Simulation summary

Within HSE06+D3, a 2D sheet of monoclinic LuInI6 (space group No. 5) (2L) is found to have a computed band gap of 2.73 eV.

The (110) surface of Ti2CoCu (space group P4mm) (6.4 Å film) was studied in PBEsol+DMFT, where its computed band gap equals 0.00 eV.